ordinary Si–Si bond with 2 extra Cl atoms near the SiO2/Si(001) interface, with the SiO2 nitrided, 1.2 Å into the Si from interface 1 / TASK (remark: one site in one model; a metastable level in HSE06; the passivant doesn't stay bonded at the defect; the same calculation in HSE06 missed its lab check) / transition level above valence band of Si (-1/-2): 0.45 eV
N-vacancy–2H complex near the interface of a Si3N4 overlayer on Si(001), 3.7 Å into the amorphous Si3N4 from interface 1 / HSE (remark: one site in one model; one charge is only metastable; the glass itself may hold the carrier; the passivant doesn't stay bonded at the defect; the defect moves or rebonds away from this site; this method missed its lab check) / transition level above valence band of Si (+3/+1): -0.44 eV
H interstitial near the HfSiO4–Si(001) interface, 0.1 Å into the Si from interface 1, the upper (001) face of Si against HfSiO4, bonded to 1 O at charge +1, bonded to 1 Si at charge -1 / HSE (remark: one site in one model; includes a wider rearrangement of the stack; not converged with the cell's size; its depth differs with its charge; this method missed its lab check) / transition level above valence band of Si (+1/-1): 1.04 eV / transition level below conduction band of Si (+1/-1): 0.09 eV / transition level above valence band of amorphous HfSiO4 (+1/-1): 3.80 eV / transition level below conduction band of amorphous HfSiO4 (+1/-1): 2.10 eV